DFT results

Si(001)-(2×1) with SB steps having rebonded edges and H passivation away from the reaction site, reaction Sb(CH3)3(g) → Sb(CH3)2* + CH3* (dissociative adsorption) at two neighbouring rebonded atoms at a step's foot (bare Si and bare Si), 4.73 nm² simulation cell by r²SCAN+rVV10 (remark: not checked against measurements) -> adsorption energy before reaction (negative if bound) -1.45 eV, reaction energy (from the separated reactants to the product) -3.08 eV
a-SiO2 with 4.1 OH/nm², reaction O-SiH3* + H2O → O-SiH2(OH)* + H2 (co-reactant's ligand exchange; following O-H* + SiH3(NiPr2) → O-SiH3* + HNiPr2; the grafted Si is bonded to one O of the surface), 1.45 nm² simulation cell by HSE06-D3(BJ)//r²SCAN+rVV10 (remark: not checked against measurements; one patch of a glass that a learned potential made) -> adsorption energy before reaction (negative if bound) -0.63 eV, reaction energy (from the separated reactants to the separated products) -1.16 eV, reaction energy (from the separated reactants to the adsorbed products, before desorption) -1.21 eV, desorption energy of the gaseous product 0.05 eV
Si0.5Ge0.5(100), with OH on each dimer's Si and H on its Ge, on alternate sides of the row, reaction O-H* + MoO2Cl2 → O-MoO2Cl* + HCl (first ligand exchange), 1.22 nm² simulation cell by HSE06-D3(BJ)//r²SCAN+rVV10 with a ωB97M-V cluster correction (remark: not checked against measurements; one random arrangement of the alloy) -> adsorption energy before reaction (negative if bound) -1.04 eV, reaction energy (from the separated reactants to the separated products) -0.64 eV, reaction energy (from the separated reactants to the adsorbed products, before desorption) -1.06 eV, desorption energy of the gaseous product 0.42 eV
β-Si3N4(0001) with 6.0 NH2 and 6.0 NH per nm², reaction N-H* + SiMe3Cl → N-SiMe3* + HCl (first ligand exchange), 1.50 nm² cell by ωB97M-V//r²SCAN+rVV10 with a CCSD(T) cluster correction (remark: not checked against measurements) -> adsorption energy before reaction (negative if bound) -0.47 eV, reaction energy (from the separated reactants to the separated products) 0.21 eV, reaction energy (from the separated reactants to the adsorbed products, before desorption) 0.09 eV, desorption energy of the gaseous product 0.12 eV